Computed values

crystal; space group; case; method; remark; result
PdZrGe; Pnma, No. 62; -; GGA-PBEsol; -; computed HOMO-LUMO gap 0.000 eV
PdCs2I2Br4; I4/mmm, No. 139; Se_Br, 1 in 16; GGA-PBEsol; -; "computed HOMO-LUMO gap 0.000 eV; computed maximum gap around the Fermi energy 0.282 eV"
In3Sc2YTe6; C2/m, No. 12; Pb_In (site 2 of 2), 1 in 9; HSE; -; computed HOMO-LUMO gap 0.000 eV
ZnHgCd4Se6; P3m1, No. 156; -; SOGGA; -; computed HOMO-LUMO gap 0.092 eV
chalcopyrite GaAgSe2; -; P_Se, 1 in 16; r2SCAN0; -; "computed HOMO-LUMO gap 1.542 eV; cell spin magnetic moment 1 Bohr magnetons; largest single-site spin moment (m_max) 0.370 Bohr magnetons"
Ruddlesden-Popper Ni2K3F7; -; V_F^{0} (site 2 of 3), 24-atom cell; DD-r2SCANH; not the ground state; "computed HOMO-LUMO gap 3.561 eV; cell spin magnetic moment 7 Bohr magnetons; largest single-site spin moment (m_max) 1.862 Bohr magnetons"
HgAgPS4; Pc, No. 7; Sb_S (site 1 of 4), 1 in 16; HSE; -; "computed HOMO-LUMO gap 1.097 eV; cell spin magnetic moment 1 Bohr magnetons; largest single-site spin moment (m_max) 0.299 Bohr magnetons"
Sn3Si5Ge8; Pm; Ga substituting for Si (site 3 of 5), 1 in 10; r²SCAN; -; computed HOMO-LUMO gap 0.000 eV
RbScFeCl6; P312; -; M11; -; "computed HOMO-LUMO gap 10.36 eV; largest single-site spin moment (m_max) 3.724 Bohr magnetons"
SnSi2Ge3; P63mc; neutral Ge vacancy (next to 4 Si), 36-atom cell; SCAN0; doubtful: the moment doesn't fit the electron count, so bands are partly filled on this k-mesh; "computed HOMO-LUMO gap 0.000 eV; cell spin magnetic moment 1 Bohr magnetons; largest single-site spin moment (m_max) 0.163 Bohr magnetons"
Ge2Sb4SeTe7; Pm, No. 6; -; r2SCAN+rVV10; -; computed HOMO-LUMO gap 0.114 eV
N2S3Cl2; -; As_S (site 3 of 3) in a sheet, 1 in 15; GGA-PBEsol; -; computed HOMO-LUMO gap 0.473 eV